Computed values

InPdCa (Pnma), (0 0 1) face, outermost layer In, subsurface Pd; r²SCAN; work function 3.84 eV